Calculated properties

formula; case; theory; remark; segregation energy from a substitutional site in bulk Mo (negative if bound) [eV]
Pt solute atom at the Σ9 (114) symmetric tilt grain boundary about the [1-10] axis in body-centred cubic Mo; on a Mo site at a distance of 2.1 Å from the grain boundary plane, 1 solute atom per 0.84 nm² of boundary; r²SCAN; this method missed its lab check; -0.77